| Crystal | Symmetry | Method | Remark | Energy of mixing ΔE_mix (reference states: CdTe and CdO, both in space group F-43m) [meV per atom] |
|---|---|---|---|---|
| tetragonal Cd2TeO | No. 115 | DFT (PBEsol) | doubtful: the cell and its end members may not have kept one structure | 163.6 |